Simulation summary

According to transition-state theory on r²SCAN+rVV10, the reaction [C6H5N]H* + AlEt3 → [C6H5N]AlEt2* + C2H6 (AlEt3 = triethylaluminium) at a full inhibitor layer of aniline (bound by aniline → C6H6N* + ½ H2; 2.7 per nm²) on bare W(110) (1.48 nm² cell, gas at 10 Pa) (remark: not checked against measurements; with estimated vibrations) has a log10 of the net rate per site in s⁻¹, ignoring competing reactions (150 °C) of -0.2, a log10 of the net rate per site in s⁻¹, ignoring competing reactions (250 °C) of 0.3 and a log10 of the net rate per site in s⁻¹, ignoring competing reactions (350 °C) of -0.3. According to rev-vdW-DF2//r²SCAN+rVV10, the reaction RuCpEt(CO)2 → Ru(C5H5)Et(CO)* + CO* (RuCpEt(CO)2 = dicarbonyl(cyclopentadienyl)(ethyl)ruthenium) on clean Co(0001) (cell footprint 0.84 nm²) (remark: not checked against measurements) has a reaction energy (from the separated reactants to the adsorbed products, with the surface annealed) of -2.48 eV. At the transition-state theory on optB88-vdW//r²SCAN+rVV10 level, the reaction Si-H* + Ru(acac)2(CO)2 → Si-Ru(acac)(CO)2* + Hacac (Ru(acac)2(CO)2 = bis(acetylacetonato)dicarbonylruthenium) on H-terminated Si(100)-(2×1), one H per surface dimer atom (A = 2.36 nm², P = 10 Pa) (remark: r2SCAN+rVV10 missed its lab check on sticking probabilities; the saddle may be that of another motion) shows a log10 of the net rate per site in s⁻¹, ignoring competing reactions (150 °C) of -10.6, a log10 of the net rate per site in s⁻¹, ignoring competing reactions (250 °C) of -8.9, a log10 of the net rate per site in s⁻¹, ignoring competing reactions (350 °C) of -7.8 and a log10 of the net rate per site in s⁻¹, ignoring competing reactions (450 °C) of -6.9. At the transition-state theory on r²SCAN+rVV10 level, the reaction [C6H5N]H* + MoO2(acac)2 → [C6H5N]MoO2(acac)* + Hacac (MoO2(acac)2 = bis(acetylacetonato)dioxomolybdenum) at a full inhibitor layer of aniline (bound by aniline → C6H6N* + ½ H2; 4.5 per nm²), less one molecule per cell, on bare TiN(100) (1.78 nm² cell, gas at 10 Pa) (remark: not checked against measurements; from a constrained structure, not a true saddle; its electronic state is in doubt; the top may be a constrained point on the way into the layer; with estimated vibrations) shows a Arrhenius activation energy of the reaction from the adsorbed state (250 °C) of 0.46 eV, a log10 of the prefactor of the reaction from the adsorbed state in s⁻¹ (250 °C) of 12.1, a log10 of the rate constant of the reaction from the adsorbed state in s⁻¹ (250 °C) of 7.7, a log10 of the reverse rate constant in s⁻¹ (250 °C) of 9.2 and a log10 of the reaction probability per collision (250 °C) of -3.2. At the r²SCAN+rVV10 level, H2O adsorbed on a full inhibitor layer of ethanol (bound by EtOH → C2H5O* + ½ H2; 4.2 per nm²) on clean Pt(111) (cell footprint 1.67 nm²) shows a change in the cell's dipole moment on adsorption (positive if its positive end points outward) of -0.08 e Å, a change in work function on adsorption of 0.09 eV, a zero-point correction to the adsorption energy of 0.09 eV and a harmonic entropy of adsorption (250 °C, 1 bar) of -147 J/(mol K). According to transition-state theory on rev-vdW-DF2//r²SCAN+rVV10, tricarbonyl(trimethylenemethane)ruthenium adsorbed on a full inhibitor layer of p-toluidine (bound by toluidine → C7H8N* + ½ H2; 4.0 per nm²) on bare Cu(111) (1.48 nm² cell, gas at 10 Pa) (remark: not checked against measurements; with estimated vibrations) has a log10 of the equilibrium fractional coverage by the intact molecule, ignoring reactions (250 °C) of -11.0. According to HSE06-D3(BJ)//r²SCAN+rVV10, bis(ethylcyclopentadienyl)ruthenium adsorbed on a full inhibitor layer of pinacolborane (bound by HBpin + H* → BC6H12O2* + H2; 1.7 per nm²) on a-Si3N4 with 4.3 NH2/nm² and 4.3 NH/nm² (cell footprint 1.16 nm²) (remark: not checked against measurements; one patch of a glass that a learned potential made; the slab has a lower form) has a molecular adsorption energy (negative if bound) of -0.78 eV. According to optB88-vdW//r²SCAN+rVV10, the reaction C6H6N* + H2 → aniline + H* at a full inhibitor layer of aniline (bound by aniline + OH* → C6H6N* + H2O; 2.7 per nm²) on amorphous MoO3 with 4.1 × 10¹⁴ OH/cm² (model of Mo native oxide) (cell footprint 1.46 nm²) (remark: r2SCAN+rVV10 missed its lab check on layers' densities and losses; one patch of a glass that a learned potential made) has a reaction energy (from the separated reactants to the adsorbed products) of 0.45 eV. At the transition-state theory on optB88-vdW//r²SCAN+rVV10 (no better than guessing on published processes) level, the initial uptake of bis(cyclopentadienyl)ruthenium with no inhibitor on bare Ru(0001) versus amorphous Si2N2O with 1.7 NH2, 3.4 OH and 3.4 NH per nm² (precursor supplied at 10 Pa) (remark: r2SCAN+rVV10 missed its lab check on sticking probabilities; first steps on ideal surfaces, not a film's selectivity; one patch of a glass that a learned potential made; the slab has a lower form; this approach missed its lab check on selectivity; uptake on Ru(0001) may be too high) shows a log10 of the uptake rate on Ru(0001) over that on Si2N2O (250 °C) of 17.9 and a log10 of the uptake rate on Ru(0001) over that on Si2N2O (350 °C) of 14.9. According to ωB97M-V//r²SCAN+rVV10, the reaction O-H* + Ir(MeCp)(chd) → O-Ir(chd)* + MeCpH (Ir(MeCp)(chd) = (1,3-cyclohexadiene)(methylcyclopentadienyl)iridium) on amorphous SiO2 surface with an OH density of 4.1 nm⁻² (cell footprint 1.45 nm²) (remark: r2SCAN+rVV10 missed its lab check on barriers; a lower path may exist; one patch of a glass that a learned potential made; the slab has a lower form) has an activation barrier (from the adsorbed state) of 2.17 eV and a transition-state energy (relative to the separated reactants) of 1.00 eV. According to r²SCAN+rVV10, tricarbonyl(2,3-dimethylbutadiene)ruthenium adsorbed on 4H-SiC(0001), with one OH on each top Si atom (0.98 nm² cell) (remark: on the hexagonally stacked one of this polytype's two terraces) has a shortest distance from the molecule's O to the surface's H of 2.26 Å and a net Bader charge of the adsorbed molecule of 0.00 e. According to transition-state theory on optB88-vdW//r²SCAN+rVV10, SiHCl3 adsorbed on H-terminated Ge(100)-(2×1), one H per surface dimer atom (cell footprint 1.28 nm²) (remark: not checked against measurements) has a log10 of the rate constant of molecular desorption in s⁻¹ (150 °C) of 12.6. According to r²SCAN+rVV10, the reaction RuCp2 → C10H9Ru* + H* (by C-H scission, with the H going to the surface's O; RuCp2 = bis(cyclopentadienyl)ruthenium) on Mo(110), with half a layer of O in threefold hollows (2×1) (1.12 nm² cell) (remark: this method missed its lab check on barriers) has an activation barrier (from the adsorbed state) of 0.70 eV and a transition-state energy (relative to the separated reactants) of -0.14 eV. At the r²SCAN+rVV10 level, the reaction Ru(tmm)(CO)3 → Ru(tmm)(CO)2* + CO* (Ru(tmm)(CO)3 = tricarbonyl(trimethylenemethane)ruthenium) at a full inhibitor layer of (dimethylamino)dimethyl(octyl)silane (bound by SiMe2(nOct)(NMe2) → SiC12H28N* + ½ H2; 1.9 per nm²), less one molecule per cell, on clean Ru(0001) (cell footprint 1.57 nm²) (remark: not checked against measurements; the reference layer relaxed to a lower form) shows a reaction energy (from the separated reactants to the adsorbed products) of -3.54 eV. According to optB88-vdW//r²SCAN+rVV10, the reaction O-H* + Ru(EtCp)2 → O-Ru(EtCp)* + EtCpH (Ru(EtCp)2 = bis(ethylcyclopentadienyl)ruthenium) at a full inhibitor layer of aniline (bound by aniline + OH* → C6H6N* + H2O; 3.3 per nm²), less one molecule per cell, on hexagonal-phase La2O3(0001) hydroxylated to 10.0 OH groups/nm² (cell footprint 1.20 nm²) (remark: not checked against measurements; the slab has a lower form; the surface has many forms, and lower ones may exist) has a transition-state energy (relative to the separated reactants) of 1.46 eV, an activation barrier (from the adsorbed state) of 2.61 eV and a shift of the transition-state energy by the inhibitor (inhibited less uninhibited surface, each at its best site) of 0.38 eV. At the transition-state theory on rev-vdW-DF2//r²SCAN+rVV10 level, the reaction Ru(chd)(CO)2* + H2 → Ru(chd)(CO)(H2)* + CO on amorphous HfO2 with 6.7 OH per nm² on which Ru(chd)(CO)3 has adsorbed as Ru(chd)(CO)2* with release of CO (A = 1.19 nm², P = 10 Pa) (remark: not checked against measurements; one patch of a glass that a learned potential made; with estimated vibrations) shows a log10 of the net rate per site in s⁻¹, ignoring competing reactions (150 °C) of -14.5, a log10 of the net rate per site in s⁻¹, ignoring competing reactions (250 °C) of -11.1, a log10 of the net rate per site in s⁻¹, ignoring competing reactions (350 °C) of -8.8 and a log10 of the net rate per site in s⁻¹, ignoring competing reactions (450 °C) of -7.1. According to r²SCAN+rVV10, the reaction Hf(NMe2)4 → Hf(NMe2)3* + NMe2* (Hf(NMe2)4 = tetrakis(dimethylamido)hafnium) at a full inhibitor layer of butanethiol (bound by BuSH → C4H9S* + ½ H2; 6.5 per nm²) on NiAl (110), bare (cell footprint 0.92 nm²) (remark: not checked against measurements; a product has no bond to the surface, and might desorb; a surface atom is drawn up, over an unknown barrier; includes a rearrangement of the surface) has a reaction energy (from the separated reactants to the adsorbed products) of 1.40 eV. At the transition-state theory on optB88-vdW//r²SCAN+rVV10 level, the reaction O-H* + Si(nPr)Cl3 → O-Si(nPr)Cl2* + HCl (Si(nPr)Cl3 = trichloro(propyl)silane) on amorphous Al2O3 surface with an OH density of 7.2 nm⁻² (A = 1.11 nm², P = 10 Pa) (remark: r2SCAN+rVV10 missed its lab check on sticking probabilities; a lower path may exist; an adduct forms first, over the path's highest saddle; includes a surface proton's move; one patch of a glass that a learned potential made; other bonds change too; the slab has a lower form) shows a log10 of the net rate per site in s⁻¹, ignoring competing reactions (150 °C) of 4.2, a log10 of the net rate per site in s⁻¹, ignoring competing reactions (250 °C) of 3.4, a log10 of the net rate per site in s⁻¹, ignoring competing reactions (350 °C) of 2.6 and a log10 of the net rate per site in s⁻¹, ignoring competing reactions (450 °C) of 2.0. At the optB88-vdW//r²SCAN+rVV10 level, the reaction [C4H9S]* + MoO2Cl2 → Cl* + [C4H9S]MoO2Cl at a full inhibitor layer of butanethiol (bound by BuSH + OH* → C4H9S* + H2O; 5.5 per nm²), less one molecule per cell, on hydroxylated wurtzite ZnO(0001) (5.6 bridging OH/nm²) (cell footprint 1.44 nm²) (remark: not checked against measurements; in the adsorbed product the ligand only bridges to the surface; other bonds change too; the polar slab has an unscreened field) shows a reaction energy (from the separated reactants to the adsorbed products) of -0.65 eV. At the transition-state theory on optB88-vdW//r²SCAN+rVV10 level, the reaction Ru(chd)(CO)3 → Ru(chd)(CO)2* + CO* (Ru(chd)(CO)3 = tricarbonyl(1,3-cyclohexadiene)ruthenium) on disordered RuO2 layer on Ru(0001), with 3.8 OH per nm² (a model of ruthenium's native oxide) (1.57 nm² cell, gas at 10 Pa) (remark: r2SCAN+rVV10 missed its lab check on sticking probabilities; a lower, reacted state exists; its electronic state is in doubt; one patch of a glass that a learned potential made; with estimated vibrations) shows a log10 of the rate constant of the reaction from the adsorbed state in s⁻¹ (250 °C) of 3.1. At the transition-state theory on optB88-vdW//r²SCAN+rVV10 level, the reaction O-H* + Ru(tmm)(CO)3 → O-Ru(CO)3(tmm·H)* (Ru(tmm)(CO)3 = tricarbonyl(trimethylenemethane)ruthenium) at a full inhibitor layer of aniline (bound by aniline + OH* → C6H6N* + H2O; 4.3 per nm²) on amorphous InGaZnO4 surface with an OH density of 6.9 nm⁻² (A = 1.16 nm², P = 10 Pa) (remark: not checked against measurements; from a constrained structure, not a true saddle; one patch of a glass that a learned potential made; the slab has a lower form; with estimated vibrations) shows a Arrhenius activation energy of the reaction from the adsorbed state (250 °C) of 3.54 eV, a log10 of the rate constant of the reaction from the adsorbed state in s⁻¹ (250 °C) of -21.3 and a log10 of the reaction probability per collision (250 °C) of -32.9. At the transition-state theory on optB88-vdW//r²SCAN+rVV10 level, HfCl4 adsorbed on a full inhibitor layer of (dimethylamino)trimethylsilane (bound by SiMe3(NMe2) + H* → SiC3H9* + C2H7N; 2.3 per nm²), less one molecule per cell, on rutile SnO2(110) with 4.7 nm⁻² terminal OH and 4.7 nm⁻² bridging OH (cell footprint 1.29 nm²) (remark: not checked against measurements; sensitive to the slab's thickness; with estimated vibrations) shows a Arrhenius activation energy of molecular desorption (250 °C) of 1.72 eV, a log10 of the rate constant of molecular desorption in s⁻¹ (150 °C) of -2.5, a log10 of the rate constant of molecular desorption in s⁻¹ (250 °C) of 1.4 and a log10 of the rate constant of molecular desorption in s⁻¹ (350 °C) of 4.1. At the r²SCAN+rVV10 level, the reaction MoCl5 → MoCl4* + Cl* at a full inhibitor layer of acetic acid (bound by AcOH + OH* → C2H3O2* + H2O; 3.4 per nm²), less one molecule per cell, on native oxide of tungsten, modeled as amorphous WO3 with 4.1 OH per nm² (cell footprint 1.46 nm²) (remark: an unconfirmed saddle; one patch of a glass that a learned potential made) shows a reacting Mo-O distance at the transition state of 2.07 Å, a reacting Cl-W distance at the transition state of 2.79 Å, a reacting Mo-Cl distance at the transition state of 2.45 Å and a reacting O-W distance at the transition state of 1.79 Å. According to transition-state theory on rev-vdW-DF2//r²SCAN+rVV10, H2 adsorbed on Cu2O(100) with 5.6 bridging OH per nm² (a model of copper's native oxide), carrying the product of O-H* + MoO2Br2 → O-MoO2Br* + HBr (cell footprint 1.43 nm²) (remark: not checked against measurements) has a Arrhenius activation energy of molecular desorption (250 °C) of 0.01 eV, a log10 of the rate constant of molecular desorption in s⁻¹ (150 °C) of 12.2, a log10 of the rate constant of molecular desorption in s⁻¹ (250 °C) of 12.2, a log10 of the rate constant of molecular desorption in s⁻¹ (350 °C) of 12.3 and a log10 of the rate constant of molecular desorption in s⁻¹ (450 °C) of 12.2. At the transition-state theory on HSE06-D3(BJ)//r²SCAN+rVV10 level, the reaction O-H* + Mo(C6H6)2 → O-Mo(C6H6)(C6H6·H)* on Co native oxide surface model: wurtzite CoO(0001), 5.7 OH/nm², all bridging (A = 1.40 nm², P = 10 Pa) (remark: r2SCAN+rVV10 missed its lab check on sticking probabilities; a lower path may exist; with estimated vibrations) shows a log10 of the rate constant of the reaction from the adsorbed state in s⁻¹ (250 °C) of -4.1. At the optB88-vdW//r²SCAN+rVV10 level, tetrakis(dimethylamido)hafnium adsorbed on a full inhibitor layer of (dimethylamino)trimethylsilane (bound by SiMe3(NMe2) → SiC5H14N* + H*; 2.7 per nm²), less one molecule per cell, on bare CoSi2(111), ending in a Si-Co-Si trilayer (1.10 nm² cell) (remark: not checked against measurements) shows a molecular adsorption energy (negative if bound) of -1.53 eV. At the transition-state theory on rev-vdW-DF2//r²SCAN+rVV10 level, the reaction [C4H12NSi]* + Hf(NMe2)4 → NMe2* + [C4H12NSi]Hf(NMe2)3* (Hf(NMe2)4 = tetrakis(dimethylamido)hafnium) at a full inhibitor layer of (dimethylamino)trimethylsilane (bound by SiMe3(NMe2) → SiC4H12N* + CH3*; 1.1 per nm²) on bare WC(0001), ending in W (0.88 nm² cell, gas at 10 Pa) (remark: not checked against measurements; from a constrained structure, not a true saddle; the final products' energy is unknown; with estimated vibrations) shows a log10 of the net rate per site in s⁻¹, ignoring competing reactions (150 °C) of -36.6, a log10 of the net rate per site in s⁻¹, ignoring competing reactions (250 °C) of -31.0 and a log10 of the net rate per site in s⁻¹, ignoring competing reactions (350 °C) of -27.1.